Formula & Case & Functional & Remark & Result \\
\hline
B-for-Al or B-for-In substitution at the heterointerface of In0.5Al0.5As on (001)-oriented InP & incorporated dose: 1.43x10^14 at/cm2 & DFT-HSE06 & - & segregation energy E_seg from the InP interior -0.09 eV; segregation energy E_seg from the In0.5Al0.5As interior -0.18 eV; partition energy in In0.5Al0.5As relative to InP 0.08 eV; change in the band offsets of In0.5Al0.5As relative to InP 0.00 eV \\
F as an interstitial at the interface of NiGe(212) on Ge(001) & 0.78×10¹⁴ per cm² & DFT-r2SCAN & another sort of site lies lower; the contact is strongly strained; an idealized interface; this method failed its lab check & interface segregation energy E_seg with respect to bulk Ge -1.15 eV; segregation energy E_seg from the NiGe interior -2.35 eV \\
N substituting for Si at the NiSi(010)/Si(001) interface & incorporated dose: 0.84x10^14 at/cm2 & DFT-r2SCAN & another sort of site lies lower; a nearly equal site gives another shift; an idealized interface; this method failed its lab check & interface segregation energy E_seg with respect to bulk Si -2.13 eV; segregation energy E_seg from the NiSi interior -3.35 eV; Δφ_Bn, doped minus clean interface 0.06 eV \\
Ga substituting for Si at the NiSi(010)/Si(001) interface & incorporated dose: 1.69x10^14 at/cm2 & DFT-r2SCAN & an idealized interface; this method failed its lab check & interface segregation energy E_seg with respect to bulk Si -0.94 eV; segregation energy E_seg from the NiSi interior -0.22 eV; site energy inside NiSi with respect to that inside Si -0.72 eV; Δφ_Bn, doped minus clean interface 0.03 eV \\